## cubic Ni2CoSn (space group #225)
PBEsol results
volume: 12.6 Å³ per atom

## orthorhombic Ag2CuSn (space group #25)
PBEsol results
calculated band gap: 0.00 eV

## orthorhombic Mn2FeCo (space group #47)
r2SCAN results
density of states within about 0.2 eV of the Fermi level: 0.494 states/eV per atom
mean Fermi velocity: 2.891 10⁵ m/s
spin polarisation near the Fermi level: 62.63 %
largest spin moment on one atom: 2.829 μB

## trigonal PbZn5SeTe5 (space group #156)
PBE results
formation energy: -0.42 eV per atom

## tetragonal Ba2ZrTiO6 (space group #123)
LAK results
remark: doubtful: it includes the strain energy of another functional's geometry
formation energy: -3.48 eV per atom

## trigonal In3GaTeSe3 (space group #156), -1.2% isotropic strain within the (0001) plane
HSE06@PBE results
calculated smallest direct gap: 1.088 eV

## SrCaZr2O6 (space group P4/mmm)
PBE+rVV10L results
remark: doubtful: it includes the strain energy of another functional's geometry
formation energy: -3.28 eV per atom

## cubic AlP, keeping the GaP lattice
GW (G0W0 from PBEsol) results
calculated band gap: 2.29 eV
expt.: unstrained AlP (F-43m): band gap 2.45 eV (300 K, indirect)